Simulation summary

Crystal & Case & Functional & Remark & Result \\
\hline
Si-N cleavage reaction in silicon nitride wet etching by aqueous H2PO4⁻ (model cluster Si(OH)3-N(SiH3)2) & extra explicit waters: 3, etchant: 1 M, mechanism: associative & ωB97M-V/SMD//B3LYP-D4 & this method missed its lab check & electronic energy of the product complex relative to the isolated reactants -78.2 kJ/mol \\
amorphous InGaZnO_x (In/Ga/Zn molar ratio 1/3/2) & O atom (neighbours Ga at 1.83 Å (which has 4 O), Ga at 1.87 Å (4 O), In at 2.30 Å (6 O)), defect-free, melt-quenched sample 3, broadened by 1 eV, energy scale aligned to the experimental peak of ZnO & r2SCAN with half a core hole & such values missed their lab check; a learned potential made the glass & rising-edge energy at 0.25 Mb in the O K-edge absorption spectrum 532.41 eV; centroid energy of the O K-edge absorption spectrum between 528 and 548 eV 538.88 eV; O K-edge NEXAFS peak position (1st of 3) 534.8 eV; O K-edge XAS peak position (peak 2 of 3) 538.0 eV; E_peak (O K-edge absorption, peak 3 of 3) 540.5 eV \\
amorphous SiO2 surface bearing 4.1 Si-CH3 groups per square nanometer & etch step (*O)3Si(CH3) + HCl(g) → (*O)3SiCl + CH4(g) (HCl replacing CH3), at the Si atom initially coordinated to three O at 1.62, 1.64 and 1.67 Å and one C at 1.85 Å, breaking the 1.85 Å bond, 1.45 nm² supercell & r2SCAN+rVV10 & may include the release of crowding strain; one patch of a glass that a learned potential made; one site of one small amorphous model & vibrational zero-point energy of the separated products relative to that of the separated reactants 0.07 eV \\
gas-phase oxidative addition WCp2 + H2O → WHCp2(OH) & - & ωB97X-D3(BJ) & - & S(TS) − S(separated reactants) at 298 K and 1 bar on the singlet spin surface -169.3 J/(mol K); zero-point energy correction to the activation enthalpy from separated reactants (singlet pathway) 3.0 kJ/mol \\